Computed values

Lu2Ti4O11 in C2/c, interstitial H, in the growth that favours it most by r²SCAN with HSE06 band edges (remark: further charges may be stable) → defect formation energy ΔH<sub>D</sub>,q (q = +1, E<sub>F</sub> = E<sub>V</sub>) -2.60 eV, defect formation energy ΔH<sub>D</sub>,q (q = 0, E<sub>F</sub> = E<sub>V</sub>) 1.34 eV, defect formation energy ΔH<sub>D</sub>,q (q = -1, E<sub>F</sub> = E<sub>V</sub>) 6.52 eV
monoclinic Ag<sub>2</sub>Al<sub>2</sub>SeS<sub>3</sub> in C2, missing S atom (v<sub>S</sub>), Wyckoff 4c, x = 0.25, y = 0.27, z = 0.7, in the chemical potential limit that most favors the defect by r²SCAN with HSE06 band edges → defect formation energy ΔH<sub>D</sub>,q (q = +2, E<sub>F</sub> = E<sub>V</sub>) 0.17 eV, defect formation energy ΔH<sub>D</sub>,q (q = 0, E<sub>F</sub> = E<sub>V</sub>) 1.96 eV, defect formation energy ΔH<sub>D</sub>,q (q = -1, E<sub>F</sub> = E<sub>V</sub>) 4.46 eV, defect formation energy ΔH<sub>D</sub>,q (q = -2, E<sub>F</sub> = E<sub>V</sub>) 7.52 eV
orthorhombic Ba<sub>5</sub>Sb<sub>4</sub> in Cmce, missing Sb atom (v<sub>Sb</sub>), 8f position, fractional coordinates 0, 0.11, 0.61, synthesis conditions most favouring the defect by r²SCAN+rVV10 with HSE06 band edges (remark: further charges may be stable) → defect formation energy ΔH<sub>D</sub>,q (q = +1, E<sub>F</sub> = E<sub>V</sub>) 0.34 eV, defect formation energy ΔH<sub>D</sub>,q (q = 0, E<sub>F</sub> = E<sub>V</sub>) 0.69 eV
NaCl-type strontium selenide, substitutional La impurity at the Sr site (La<sub>Sr</sub>), under the most favorable growth conditions for the defect by r²SCAN+rVV10 with HSE06 band edges (remark: further charges may be stable) → defect formation energy ΔH<sub>D</sub>,q (q = +1, E<sub>F</sub> = E<sub>V</sub>) -2.36 eV, defect formation energy ΔH<sub>D</sub>,q (q = 0, E<sub>F</sub> = E<sub>V</sub>) 0.66 eV
zinc-blende gallium(III) arsenide in F-43m, Cr in an interstitial position (Cr<sub>i</sub>), under the most favorable growth conditions for the defect by r²SCAN with HSE06 band edges (remark: further charges may be stable) → defect formation energy ΔH<sub>D</sub>,q (q = +3, E<sub>F</sub> = E<sub>V</sub>) 1.82 eV, defect formation energy ΔH<sub>D</sub>,q (q = +2, E<sub>F</sub> = E<sub>V</sub>) 1.36 eV, defect formation energy ΔH<sub>D</sub>,q (q = +1, E<sub>F</sub> = E<sub>V</sub>) 1.47 eV
rhombohedral MgCdSe<sub>2</sub> in R3m, substitutional Co impurity at the Mg site (Co<sub>Mg</sub>), under the most favorable growth conditions for the defect by r²SCAN+rVV10 with HSE06 band edges → defect formation energy ΔH<sub>D</sub>,q (q = +2, E<sub>F</sub> = E<sub>V</sub>) 1.11 eV, defect formation energy ΔH<sub>D</sub>,q (q = +1, E<sub>F</sub> = E<sub>V</sub>) 0.22 eV, defect formation energy ΔH<sub>D</sub>,q (q = 0, E<sub>F</sub> = E<sub>V</sub>) 0.26 eV, defect formation energy ΔH<sub>D</sub>,q (q = -1, E<sub>F</sub> = E<sub>V</sub>) 2.68 eV
orthorhombic Ba<sub>2</sub>MgBiSb in Cmc2<sub>1</sub>, missing Ba atom (v<sub>Ba</sub>), 4a site (0, 0.03, 0), most favorable growth conditions for the defect by r²SCAN+rVV10 with HSE06 band edges → defect formation energy ΔH<sub>D</sub>,q (q = -1, E<sub>F</sub> = E<sub>V</sub>) 2.79 eV, defect formation energy ΔH<sub>D</sub>,q (q = -2, E<sub>F</sub> = E<sub>V</sub>) 3.06 eV
wadsleyite (Mg2SiO4) in Imma, Mg on Si's site, in the growth that favours it most by r²SCAN with HSE06 band edges (remark: further charges may be stable) → defect formation energy ΔH<sub>D</sub>,q (q = -1, E<sub>F</sub> = E<sub>V</sub>) 5.08 eV, defect formation energy ΔH<sub>D</sub>,q (q = -2, E<sub>F</sub> = E<sub>V</sub>) 7.92 eV